{"formula": "C5H11CuN3O3", "sg": "#2", "xc": "r²SCAN+rVV10", "shortest N–H bond length [Å]": 1.01, "shortest C–H bond length [Å]": 1.09, "shortest C–N bond length [Å]": 1.31, "shortest C–O bond length [Å]": 1.35, "shortest Cu–N bond length [Å]": 1.91}